Calculated properties

Task: estimate the DFT-PBE result for FeMnCuNi in Pmmm (on the lattice of FeMnPdNi).
Answer: mean NN distance 2.628 angstrom and average of the 12 shortest interatomic distances from the Cu site 2.650 angstrom

Q: What does PBE+D3(BJ) give for TiSn3S8 in P-3m1 (on the lattice of TiSn3Se8)?
A: The mean NN distance is 2.589 angstrom and the average of the 3 shortest interatomic distances from the S site is 2.589 angstrom.

Q: What does DFT-PBEsol give for ScVAlC in P-6m2 (-3% uniaxial strain along [11-20], other dimensions held)?
A: The mean NN distance is 2.255 angstrom, the shortest V nearest-neighbour distance is 1.999 angstrom and the first-shell V bond distance (max.) is 2.029 angstrom.

Task: estimate the DFT-r2SCAN result for BiNa2SbO6 in R3, rhombohedral ((0001) in-plane biaxial strain of +1%, no out-of-plane cell relaxation).
Answer: mean NN distance 2.089 angstrom, shortest Bi nearest-neighbour distance 2.112 angstrom and first-shell Bi bond distance (max.) 2.152 angstrom